cubic CdS(110)/cubic NaI(100) / r2SCAN+rVV10 / interface separation energy: 0.241 J m⁻² / minimum interfacial distance: 2.84 angstrom / interfacial dipole: 0.348 eV
cubic Si(111)/hexagonal InGaO₃(101̄0), coincidence cell 3 / r2SCAN+rVV10 / minimum interfacial distance: 1.66 angstrom
vertical PtSTe/In2Se3-tet heterostructure of monolayers / HSE06 with r2SCAN's spin-orbit shift / calculated band gap of In₂Se₃-tet: 1.50 eV / calculated band gap of PtSTe: 1.23 eV
orthorhombic Sr₂GeSe₄(010)/monoclinic ScNbO₄(110) / r2SCAN+rVV10 / interface separation energy: 0.673 J m⁻² / minimum interfacial distance: 2.41 angstrom / interfacial dipole: -0.120 eV